Within rev-vdW-DF2, the band of the symmetric Si-O stretch of O bonded to C and Si (mixed with the Si-C stretch of CH2 bonded to C and Si; skeletal bend at Si bonded to C, N and two O; the higher in wavenumber of 2 such; one mode per cell) at the reacting site after the step N-H* + Si(nPr)(OMe)3 → N-Si(nPr)(OMe)2* + MeOH on β-Si3N4(0001) with 6.0 NH2/nm² and 6.0 NH/nm² (simulation cell of 1.5 nm²) (remark: such values missed their lab check in r2SCAN+rVV10; the product may have lower forms) is found to have a harm. freq. of 744 1/cm. The band of the antisymmetric deformation of CH3 bonded to O (6 modes per cell) at the reacting site after the step Hf-O-H* + Ti(OMe)4 → Hf-O-Ti(OMe)3* + MeOH (earlier: HfCl4 binds at O-H and loses Cl as HCl, then H2O replaces the grafted group's Cl with OH, releasing HCl (three times)) on hydroxylated (101) face of α-cristobalite SiO2 with 4.9 OH nm⁻² present as single silanols (simulation cell of 1.6 nm²) was studied in DFT-PBEsol (remark: such values missed their lab check in r2SCAN+rVV10; the product may have lower forms), where its harmonic freq. (intensity-weighted avg.) equals 1415 1/cm. Within DFT-PBEsol, the band of the torsion of OH bonded to Si (2 modes per cell) at the reacting site before the step O-H* + SiMe3(NMe2) → O-SiMe3* + HNMe2 on OH–Si(111) with one OH on every atop site (simulation cell of 1.2 nm²) (remark: an idealized termination; less sure, as it couples to atoms that were held) is found to have a harmonic freq. (intensity-weighted avg.) of 321 1/cm. The magnesium-manganese pair (Mg_Ga–Mn_Ga) in wurtzite GaN (charge -1, Cs symmetry, local vibrational mode: the highest of 4, mainly a stretch of N-Mg, in a phonon gap) was studied in PBEsol at r2SCAN's lattice (remark: its lab check passed, but had no case like this), where its harm. freq. equals 479 1/cm. Within DFT-r2SCAN, the hafnium-nitrogen pair (Hf_Al–N_i) in wurtzite AlN (charge +1, C1 but nearly Cs symmetry, local vibrational mode: the only one, mainly a stretch of N-N) (remark: the structure changed as it relaxed) is found to have a harm. freq. of 1294 1/cm, a ν̃_harm (¹⁴N → ¹⁵N at the defect's N) of 1274 1/cm and a harmonic frequency with ¹⁵N substituted for ¹⁴N at an N site 1.36 Å from the defect N atom of 1273 1/cm. The band of the bend of CH bonded to two C and Co (mixed with the C-C stretch of CH bonded to two C and Co; the 4th highest in wavenumber of 6 such; 2 modes per cell) at the reacting site after the step CoCp(CO)2 → Co(C5H5)(CO)* + CO* on bare (111)-oriented Rh (simulation cell of 1.0 nm²) was studied in r2SCAN+rVV10 (remark: such values missed their lab check in r2SCAN+rVV10; the product may have lower forms), where its harmonic freq. (intensity-weighted avg.) equals 1016 1/cm and its harmonic band position after H → D exchange equals 778 1/cm. The band of the rock of CH3 bonded to Si (mixed with the antisymmetric Si-C stretch of CH3 bonded to Si; the 3rd highest in wavenumber of 3 such; one mode per cell) at the reacting site after the step SiMe2(NMe2)2 → SiMe2(NMe2)* + NMe2* on bare monoclinic HfO2(-111) (1.3 nm² cell) was studied in r2SCAN+rVV10 (remark: such values missed their lab check in r2SCAN+rVV10; the product may have lower forms), where its harm. freq. equals 684 1/cm and its harmonic band position after H → D exchange equals 546 1/cm. The band of the skeletal bend at N bonded to two C and Ta (mixed with the Ta-N stretch of N bonded to two C and Ta; rock of CH3 bonded to N; one mode per cell) at the reacting site after the step Ta(NMe2)5 → Ta(NMe2)4* + NMe2* on bare (0001)-oriented Ru (simulation cell of 1.0 nm²) was studied in rev-vdW-DF2 (remark: such values missed their lab check in r2SCAN+rVV10; the product may have lower forms), where its harm. freq. equals 515 1/cm. Within PBEsol at r2SCAN's lattice, the aluminum-oxygen pair (Al_Si–O_i) in 4H-SiC (4H polytype, charge +1, Cs symmetry, local vibrational mode: the 2nd highest of 4, mostly of atoms other than the defect's O and Al) (remark: may lie within the host's longitudinal optical band) is found to have a harm. freq. of 969 1/cm. Within HSE06 at r2SCAN's lattice, the nitrogen-vacancy pair (N_O–V_O) in hafnon (HfSiO4) (charge +3, C1 symmetry, local vibrational mode: the 2nd highest of 2, in a phonon gap) (remark: its lab check passed, but had no case like this) is found to have a harm. freq. of 769 1/cm. Within r2SCAN+rVV10, the band of the Ga-O stretch of OH bonded to Ga (mixed with the Al-C stretch of CH3 bonded to Al; the higher in wavenumber of 2 such; 2 modes per cell) at the reacting site after the step O-H* + O-AlMe2* → (O)2AlMe* + CH4 (earlier: AlMe3 monomer binds at O-H and loses Me as CH4) on amorphous InGaZnO4 surface model (OH coverage = 6.9 nm⁻²) (simulation cell of 1.2 nm²) (remark: such values missed their lab check in r2SCAN+rVV10; one small patch, and a learned potential made the glass; noisy force constants; the product may have lower forms) is found to have a harmonic freq. (intensity-weighted avg.) of 696 1/cm and a harmonic band position after H → D exchange of 668 1/cm. The band of the antisymmetric N-H stretch of weakly hydrogen-bonded NH2 bonded to two Mo (one mode per cell) at the reacting site after the step NH3 → NH2* + H* (NH3 dissociates at a bond to H) on Mo(110), with half a layer of O in threefold hollows (2×1) (1.1 nm² cell) was studied in rev-vdW-DF2 (remark: such values missed their lab check in r2SCAN+rVV10; the product may have lower forms), where its harm. freq. equals 3365 1/cm.